First-principles data

Compound  Symmetry  Case  Method  Remark  Surface energy σ [J m-2]  experiment
AlO₃Rb₃  C2/m  (001) surface  r2SCAN  -  0.5  -
AlRe₅V₃W  I4/mmm  (110) surface  r2SCAN  -  3.8  -
Bi₄In₂S₉  P3̄c1  (101̄2) surface  r²SCAN+rVV10  -  0.5  -
BaMg₂Pd  Cmcm  (130) surface  r2SCAN  -  0.6  -
CsCa3O  P4/nmm  (113) surface  r2SCAN  -  0.2  -
O₂Si  I4̄2d  (101) surface  r2SCAN  may be polar  2.5  O2Si (phase not stated): mean surface energy = 0.287 J/m² (surface free energy in vacuo)
AlTcTi₂  P4/mmm  (001) surface  r2SCAN  -  1.9  -
Co₃Ni₃Ti₂  P6̄m2  (101̄0) surface  r2SCAN  -  2.5  -
Mg2Ta2C3  R-3m  (0001) surface  LDA  -  0.7  -
NiRh₂Ti  P6₃/mmc  (101̄1) surface  r2SCAN  -  2.4  -
B₂Ni₃Y  P6/mmm  (101̄1) surface, non-spin-polarized  r2SCAN  -  1.7  -
TiFeSb  P42/mmc  (210) surface  r2SCAN  -  1.4  -
IrPt₃Si₂  Pmmm  (110) surface  r2SCAN  -  1.9  -
AlTaO4  I41md  (110) surface  r2SCAN  -  1.3  -
WMoC  Pca21  (011) surface  r2SCAN  -  2.9  -
Co₃GaSc₂  R3̄m  (011̄5) surface  r2SCAN  -  1.8  -
AlF₄SSc  P4/mmm  (001) surface  r2SCAN  -  0.8  -
Be₇C₂N₂  P4̄m2  (100) surface  r2SCAN  -  1.9  -
Ba₂Pd₆Si  R3̄m  (202̄5) surface  r2SCAN  -  1.0  -
InKLa₂O₅  I4/mcm  (111) surface  r2SCAN  -  0.8  -
monoclinic MoO₄Zn  -  (111) surface  r2SCAN  -  0.6  -
BGe₂Ni₆  P6̄2m  (112̄0) surface, non-spin-polarized  r2SCAN  -  1.9  -
B₃CoV  Cmcm  (010) surface, non-spin-polarized  PBEsol  -  2.9  -
AsBiLi₂S₄  P2₁  (120) surface  r²SCAN+D4  -  0.4  -